DFT results

* fluorinated wurtzite ZnO(10-10), with 11.9 F per nm², surface F atom (bonded to 2 Zn; 0.6 Å below the surface's top heavy atom; one of 4 alike): PBEsol ΔSCF on r²SCAN+rVV10 geometries (remark: its lab check passed, but had no case like this; the surface is metastable, as it has a lower form) core-level F 1s binding energy (from the vacuum level, calibrated to one measured line) 691.03 eV